According to r2SCAN meta-GGA, the (102) surface of VFe4 [Fmmm] has a surface energy per unit area of 2.6 J m-2.

At the r2SCAN+rVV10 level, TiBi [P4/nmm] shows an average volume per atom of 24 Å^3/atom.

According to HSE06 hybrid DFT, Tl3ScSe3 [No. 11] has a computed energy band gap of 1.1 eV.

According to an optimally tuned hybrid (PBE-based, with a spin-orbit correction), InNbO3 [No. 12] has a computed difference between the minimum direct gap and the fundamental gap with the optimally tuned hybrid functional of 0.09 eV.

At the r2SCAN meta-GGA level, the (1 1 0) surface plane of Ba6La2Ga4O15 [No. 9] shows a surface energy per unit area of 0.9 J m-2.

According to r2SCAN meta-GGA, TiCr2AlC2 [No. 194] has a computed energy band gap of 0.0 eV.

At the r2SCAN+U level, the (3 1 0) surface plane of V3O5 [No. 13] (on: cation) shows a ΔE_ads(CO) at a metal/metalloid cation site of -1.04 eV.

At the r2SCAN meta-GGA level, Be_{i} in Zr7N8 [No. 2] shows a Be–host binding energy for a single guest atom of 0.02 eV, a volume change on inserting one Be atom of -0.8 Å³ and a change in the cell's net magnetic moment due to a single beryllium interstitial of 0.00 Bohr magnetons.

At the r2SCAN+rVV10 level, the (1 0 -2) surface plane of Tl2HfSe3 [No. 11] shows a surface energy per unit area of 0.3 J m-2.

At the r2SCAN+rVV10 level, AlSn16(BF4)7F28 [No. 8] shows a ΔHf of -2.8 eV per atom.

According to r2SCAN+U, LiSn2VO6 [No. 14] has a net spin moment of 0.0 μB/atom.

According to r2SCAN meta-GGA, the (01-18) surface of Ti2FeCoSb2 [R3m] has a surface energy per unit area of 1.7 J m-2.

At the r2SCAN+rVV10 level, BiGa2S4 [No. 126] shows a calculated density of 4.70 g/cm3, an energy above the convex hull of competing phases of -27 meV atom⁻¹ and a cohesive energy of 3.69 eV per atom.

At the r2SCAN meta-GGA level, the (1 1 -1) surface plane of Sr8Mn2FeN8 [No. 12] shows a surface energy per unit area of 0.7 J m-2.

According to r2SCANh, ScGa7Al24N32 [Cm] has a net spin moment of 0.0 μB/atom.

According to r2SCAN meta-GGA, Ni5Zn2Sb [I4/mmm] has a net spin moment of 0.0 μB/atom.

At the r2SCAN meta-GGA level, Sr2Ti3Ta4O18 [P21/c] shows a calculated density of 6.68 g/cm3, an energy above the convex hull of competing phases of 43 meV atom⁻¹ and a cohesive energy of 6.99 eV per atom.

According to r2SCAN+rVV10, the (1 1 0) surface plane of SrZnSnSe4 [No. 43] has a surface energy per unit area of 0.4 J m-2.

According to r2SCAN+rVV10, the (0 1 0) surface plane of Y2AgTe [No. 63] has a vacuum work function of 3.6 eV.

At the r2SCANh level, LiTaO3 [No. 2] (nonmagnetic calculation) shows a computed minimum direct energy gap of 4.71 eV and a calculated density of 7.10 g/cm3. Experiment gives LiTaO3 (3m, R3c) a density of 7.45 g/cm³ (single crystal). Experiment gives LiTaO3 (R3c) a smallest direct gap of 4.9 eV (298 K).

According to r2SCAN+rVV10, Re3Ni [No. 59] has an average volume per atom of 14 Å^3/atom.

At the r2SCANh level, ordered Cd0.75Zn0.25S [No. 215] shows an average volume per atom of 24 Å^3/atom.

At the r2SCAN+rVV10 level, the (0 0 1) surface plane of SrMg6Al2 [No. 123] shows a surface energy per unit area of 0.9 J m-2.

At the a search for hops corrected in HSE06 (with a learned potential, which alone relaxed some or all structures) level, CuTaO3 [No. 12] (remark: here with no correction for the supercell's size) shows a V_O hopping barrier E_mig for the easiest percolating pathway at the HSE06 level of 1.43 eV.